Simulation summary

| compound | system | functional | remark | initial-state oxygen 1s core-electron binding energy minus its mean value in the film without defects [eV] | initial-state oxygen 1s core-electron binding energy minus that of the same atom without the defect [eV] |
|---|---|---|---|---|---|
| a-In–Ga–Zn–O with cation ratio In:Ga:Zn = 2:3:1 | O atom (bonded to 1 In, 1 Ga and 1 Zn; 3.98 Å from the defect) at interstitial H (charge +1; as a hydroxyl; nearest metals Zn at 2.3 Å, Ga at 2.6 Å, In at 2.6 Å, In at 2.7 Å and Ga at 2.9 Å) | r2SCAN | not checked against measurements; a learned potential made the glass; without the cell's charged background, about 0.2 eV higher per unit of positive charge; with the core hole its sign may differ | -0.14 | 0.02 |
| amorphous In-Ga-Zn oxide (In:Ga:Zn = 1:3:6) | O atom (bonded to 1 Ga and 3 Zn; 3.64 Å from the defect) at interstitial H (charge -1; as a hydroxyl; nearest metals Ga at 2.3 Å, Zn at 2.3 Å, Zn at 2.6 Å, Zn at 2.7 Å and Zn at 2.8 Å) | r2SCAN | not checked against measurements; a learned potential made the glass; metals trap two of the electrons, and in HSE06 such forms are almost never as stable as charge +1; without the cell's charged background, about 0.2 eV higher per unit of positive charge; with the core hole its sign may differ | 0.24 | -0.04 |
| amorphous In-Zn oxide (In:Zn = 5:1) | O atom (bonded to 3 In; to 3 In and 1 Zn without the defect; 3.12 Å from the defect) at an O vacancy (charge +2; the missing O was bonded to 3 In; nearest metals In at 2.2 Å, In at 2.4 Å, In at 2.7 Å, Zn at 2.9 Å and In at 3.4 Å) | r2SCAN | not checked against measurements; a learned potential made the glass; without the cell's charged background, about 0.2 eV higher per unit of positive charge; with the core hole its sign may differ | 0.43 | 0.08 |
| amorphous Ga-Zn mixed oxide with a molar Ga-to-Zn ratio of 5:1 | O atom (bonded to 2 Ga and 2 Zn; to 2 Ga and 1 Zn without the defect; 2.39 Å from the defect) at interstitial H (charge -1; as H on metal; nearest metals Ga at 1.5 Å, Ga at 2.4 Å, Ga at 2.6 Å, Ga at 3.0 Å and Ga at 3.1 Å) | r2SCAN | not checked against measurements; a learned potential made the glass; usually not the lowest form at this charge; without the cell's charged background, about 0.2 eV higher per unit of positive charge; with the core hole its sign may differ | -0.30 | -0.01 |
| a-In–Ga–Zn–O with cation ratio In:Ga:Zn = 3:2:1 | O atom (of a hydroxyl; neighbours Zn at 1.97 Å (which has 5 O), Zn at 2.16 Å (4 O), In at 2.22 Å (6 O); H at 0.984 Å; 0.98 Å from the defect) at interstitial H (charge +1; as a hydroxyl; nearest metals Zn at 2.4 Å, In at 2.5 Å, Zn at 2.5 Å, Ga at 2.6 Å and Zn at 2.7 Å) | r2SCAN | not checked against measurements; a learned potential made the glass; without the cell's charged background, about 0.2 eV higher per unit of positive charge; with the core hole its sign may differ | 1.02 | 1.33 |
| amorphous In-Ga-Zn oxide (In:Ga:Zn = 1:3:2) | O atom (bonded to 1 In, 2 Ga and 1 Zn; to 1 In and 2 Ga without the defect; 3.30 Å from the defect) at an O vacancy (charge +2; the missing O was bonded to 1 In and 2 Ga; nearest metals Ga at 2.4 Å, In at 2.5 Å, Ga at 2.5 Å, Zn at 2.9 Å and Zn at 3.3 Å) | r2SCAN | not checked against measurements; a learned potential made the glass; without the cell's charged background, about 0.2 eV higher per unit of positive charge; with the core hole its sign may differ | 0.21 | 0.14 |
| amorphous In-Zn oxide (In:Zn = 1:1) | O atom (bonded to 2 In and 2 Zn; 3.89 Å from the defect) at interstitial H (charge -1; as a hydroxyl; nearest metals Zn at 2.6 Å, Zn at 2.6 Å, In at 2.7 Å, In at 2.7 Å and Zn at 3.0 Å) | r2SCAN | not checked against measurements; a learned potential made the glass; it may ionize in a larger cell; metals trap two of the electrons, and in HSE06 such forms are almost never as stable as charge +1; includes a lasting rearrangement of the glass; without the cell's charged background, about 0.2 eV higher per unit of positive charge; with the core hole its sign may differ | 0.05 | -0.03 |
| amorphous In-Ga-Zn oxide (In:Ga:Zn = 2:1:3) | O atom (bonded to 1 Ga and 3 Zn; 2.76 Å from the defect) at an O vacancy holding one H (charge -1; as H on metal; the missing O was bonded to 2 In and 1 Ga; nearest metals Ga at 2.0 Å, In at 2.4 Å, In at 2.4 Å, Zn at 3.1 Å and Ga at 3.1 Å) | r2SCAN | not checked against measurements; a learned potential made the glass; it may ionize in a larger cell; metals trap two of the electrons, and in HSE06 such forms are almost never as stable as charge +1; includes a lasting rearrangement of the glass; without the cell's charged background, about 0.2 eV higher per unit of positive charge; with the core hole its sign may differ | 0.35 | 0.06 |
| amorphous Ga-Zn mixed oxide with a molar Ga-to-Zn ratio of 1:1 | O atom (bonded to 2 Ga and 1 Zn; 3.20 Å from the defect) at an O vacancy (charge +2; the missing O was bonded to 1 Ga and 3 Zn; nearest metals Ga at 2.1 Å, Zn at 2.2 Å, Zn at 2.3 Å, Zn at 2.4 Å and Zn at 3.7 Å) | r2SCAN | not checked against measurements; a learned potential made the glass; without the cell's charged background, about 0.2 eV higher per unit of positive charge; with the core hole its sign may differ | 0.43 | 0.46 |
| a-In–Ga–Zn–O with cation ratio In:Ga:Zn = 3:1:1 | O atom (bonded to 4 In; 2.64 Å from the defect) at an O vacancy (charge 0; the missing O was bonded to 2 In, 1 Ga and 1 Zn; nearest metals Ga at 1.4 Å, In at 2.0 Å, In at 2.2 Å, Zn at 2.6 Å and Ga at 3.2 Å) | r2SCAN | not checked against measurements; a learned potential made the glass; it may ionize in a larger cell; with the core hole its sign may differ | 0.46 | 0.28 |
| amorphous Ga-Zn mixed oxide with a molar Ga-to-Zn ratio of 2:1 | O atom (bonded to 2 Ga and 1 Zn; 2.90 Å from the defect) at interstitial H (charge -1; as H on metal; nearest metals Zn at 1.7 Å, Zn at 1.7 Å, Ga at 2.5 Å, Ga at 3.1 Å and Ga at 3.3 Å) | r2SCAN | not checked against measurements; a learned potential made the glass; usually not the lowest form at this charge; includes a lasting rearrangement of the glass; without the cell's charged background, about 0.2 eV higher per unit of positive charge; with the core hole its sign may differ | 0.03 | -0.21 |
| amorphous In-Ga mixed oxide with a molar In-to-Ga ratio of 2:1 | O atom (bonded to 1 In and 2 Ga; 3.51 Å from the defect) at an O vacancy (charge +2; the missing O was bonded to 3 In; nearest metals In at 2.2 Å, In at 2.3 Å, In at 2.5 Å, In at 3.4 Å and In at 3.4 Å) | r2SCAN | not checked against measurements; a learned potential made the glass; without the cell's charged background, about 0.2 eV higher per unit of positive charge; with the core hole its sign may differ | -0.14 | 0.14 |
| amorphous In-Ga-Zn oxide (In:Ga:Zn = 1:4:1) | O atom (bonded to 2 Ga and 1 Zn; 2.95 Å from the defect) at interstitial H (charge -1; as H on metal; nearest metals Ga at 1.7 Å, Zn at 1.9 Å, Zn at 2.6 Å, Ga at 3.1 Å and Ga at 3.3 Å) | r2SCAN | not checked against measurements; a learned potential made the glass; usually not the lowest form at this charge; without the cell's charged background, about 0.2 eV higher per unit of positive charge; with the core hole its sign may differ | -0.36 | -0.17 |
| amorphous In-Ga oxide (In:Ga = 1:5) | O atom (bonded to 3 Ga; 1.93 Å from the defect) at an O vacancy (charge +2; the missing O was bonded to 3 Ga; nearest metals Ga at 2.2 Å, Ga at 2.6 Å, Ga at 2.9 Å, Ga at 3.1 Å and Ga at 3.1 Å) | r2SCAN | not checked against measurements; a learned potential made the glass; without the cell's charged background, about 0.2 eV higher per unit of positive charge; with the core hole its sign may differ | 1.05 | 0.69 |
| Ga2O3 in the amorphous phase | O atom (of a hydroxyl; neighbours Ga at 1.88 Å (which has 4 O), Ga at 1.96 Å (6 O); H at 0.978 Å; 0.98 Å from the defect) at interstitial H (charge +1; as a hydroxyl; nearest metals Ga at 2.4 Å, Ga at 2.5 Å, Ga at 2.5 Å, Ga at 2.6 Å and Ga at 3.0 Å) | r2SCAN | not checked against measurements; a learned potential made the glass; without the cell's charged background, about 0.2 eV higher per unit of positive charge; with the core hole its sign may differ | 0.75 | 1.37 |
| amorphous In-Zn mixed oxide with a molar In-to-Zn ratio of 2:1 | O atom (bonded to 4 Zn; 2.95 Å from the defect) at interstitial H (charge -1; as H on metal; nearest metals Zn at 1.6 Å, Zn at 1.8 Å, Zn at 2.9 Å, In at 2.9 Å and In at 3.1 Å) | r2SCAN | not checked against measurements; a learned potential made the glass; usually not the lowest form at this charge; without the cell's charged background, about 0.2 eV higher per unit of positive charge; with the core hole its sign may differ | -0.16 | -0.14 |
| amorphous In-Ga-Zn oxide (In:Ga:Zn = 1:2:1) | O atom (bonded to 3 Ga; 3.06 Å from the defect) at interstitial H (charge +1; as a hydroxyl; nearest metals Ga at 2.5 Å, Ga at 2.5 Å, Zn at 2.9 Å, In at 3.0 Å and In at 4.0 Å) | r2SCAN | not checked against measurements; a learned potential made the glass; includes a lasting rearrangement of the glass; without the cell's charged background, about 0.2 eV higher per unit of positive charge; with the core hole its sign may differ | 0.30 | -0.13 |
| a-In–Ga–Zn–O with cation ratio In:Ga:Zn = 10:1:1 | O atom (bonded to 3 In; 2.80 Å from the defect) at an O vacancy holding one H (charge +1; as H on metal; the missing O was bonded to 4 In; nearest metals In at 2.1 Å, In at 2.1 Å, In at 2.5 Å, In at 2.9 Å and Zn at 3.7 Å) | r2SCAN | not checked against measurements; a learned potential made the glass; without the cell's charged background, about 0.2 eV higher per unit of positive charge; with the core hole its sign may differ | 0.01 | 0.13 |
| a-In–Ga–Zn–O with cation ratio In:Ga:Zn = 5:1:6 | O atom (bonded to 4 Zn; 3.66 Å from the defect) at interstitial H (charge -1; as a hydroxyl; nearest metals Zn at 2.5 Å, Zn at 2.6 Å, Ga at 2.7 Å, In at 2.7 Å and In at 2.8 Å) | r2SCAN | not checked against measurements; a learned potential made the glass; it may ionize in a larger cell; metals trap two of the electrons, and in HSE06 such forms are almost never as stable as charge +1; includes a lasting rearrangement of the glass; without the cell's charged background, about 0.2 eV higher per unit of positive charge; with the core hole its sign may differ | -0.16 | 0.00 |
| InGaZnO4 in the amorphous phase | O atom (bonded to 1 Ga and 3 Zn; 2.94 Å from the defect) at an O vacancy with one H 2.2 Å away (charge -1; as H on metal; the missing O was bonded to 1 In, 1 Ga and 1 Zn; the metals nearest to the vacant site are In at 1.6 Å, Ga at 1.7 Å, Zn at 2.5 Å, Zn at 2.7 Å and Ga at 3.7 Å) | r2SCAN | not checked against measurements; a learned potential made the glass; metals trap two of the electrons, and in HSE06 such forms are almost never as stable as charge +1; without the cell's charged background, about 0.2 eV higher per unit of positive charge; with the core hole its sign may differ | 0.49 | 0.22 |
| amorphous In-Ga-Zn oxide (In:Ga:Zn = 3:1:2) | O atom (bonded to 3 In and 1 Ga; 3.62 Å from the defect) at interstitial H (charge +1; as a hydroxyl; nearest metals Ga at 2.3 Å, In at 2.7 Å, In at 2.7 Å, In at 2.9 Å and In at 2.9 Å) | r2SCAN | not checked against measurements; a learned potential made the glass; includes a lasting rearrangement of the glass; without the cell's charged background, about 0.2 eV higher per unit of positive charge; with the core hole its sign may differ | 0.27 | -0.20 |
| amorphous In-Ga mixed oxide with a molar In-to-Ga ratio of 3:1 | O atom (bonded to 4 In; 3.04 Å from the defect) at an O vacancy holding one H (charge +1; as H on metal; the missing O was bonded to 4 In; nearest metals In at 1.9 Å, In at 2.3 Å, In at 2.6 Å, In at 2.8 Å and In at 3.3 Å) | r2SCAN | not checked against measurements; a learned potential made the glass; without the cell's charged background, about 0.2 eV higher per unit of positive charge; with the core hole its sign may differ | -0.23 | -0.04 |
| amorphous Ga-Zn mixed oxide with a molar Ga-to-Zn ratio of 1:2 | O atom (bonded to 4 Zn; 3.73 Å from the defect) at interstitial H (charge +1; as a hydroxyl; nearest metals Zn at 2.3 Å, Zn at 2.5 Å, Ga at 2.6 Å, Zn at 2.8 Å and Zn at 2.9 Å) | r2SCAN | not checked against measurements; a learned potential made the glass; without the cell's charged background, about 0.2 eV higher per unit of positive charge; with the core hole its sign may differ | -0.34 | 0.09 |
| a-In–Ga–Zn–O with cation ratio In:Ga:Zn = 5:1:3 | O atom (bonded to 1 Ga and 3 Zn; 2.92 Å from the defect) at interstitial H (charge -1; as H on metal; nearest metals Zn at 1.7 Å, Zn at 1.9 Å, In at 2.3 Å, Ga at 2.4 Å and Zn at 3.1 Å) | r2SCAN | not checked against measurements; a learned potential made the glass; usually not the lowest form at this charge; without the cell's charged background, about 0.2 eV higher per unit of positive charge; with the core hole its sign may differ | -0.01 | -0.02 |